{"formula": "[As(C2H4NO2)(OH)2] in aqueous solution", "case": "seesaw, singlet, ligand bound by 1 amine N and 1 carboxyl O; ligand, in any protonation state: glycinate", "xc": "ωB97M-V/SMD//B3LYP-D4 with no outer waters", "intrinsic atomic orbital partial charge on arsenic [e]": 1.34, "intrinsic atomic orbital charge on the glycinate ligand [e]": -0.46, "IAO group charge averaged over the hydroxide ligands [e]": -0.44, "intrinsic atomic orbital (IAO) charge of the most positive hydrogen [e]": 0.408}
{"formula": "aqueous [As(C2H3O2)(OH)2]", "case": "trigonal pyramidal, singlet, ligand bound by 1 carboxyl O; ligand, in any protonation state: acetate", "xc": "ωB97M-V/SMD//B3LYP-D4 with no outer waters", "intrinsic atomic orbital partial charge on arsenic [e]": 1.40, "intrinsic atomic orbital charge on the acetate ligand [e]": -0.54, "IAO group charge averaged over the hydroxide ligands [e]": -0.43, "intrinsic atomic orbital (IAO) charge of the most positive hydrogen [e]": 0.416}